Calculated properties

crystal, space group, case, theory, maximum drift velocity of electrons [10⁷ cm/s], field at which electrons reach 90% of their maximum velocity [kV/cm], fall of the electrons' velocity between the field of its maximum and twice that field [%], drift velocity of electrons at 100 kV/cm [10⁷ cm/s], mean energy of electrons at 100 kV/cm [eV], mean velocity of electrons over their first 50 nm at 100 kV/cm [10⁷ cm/s]
TlInGa2P4, I-4, "bands: hse06, direction: fastest, kelvin: 300, field: 100, length: 50", ensemble Monte Carlo (on r2SCAN's valleys corrected by HSE06), 1.95, 6.9, 12, 0.99, 0.659, 4.20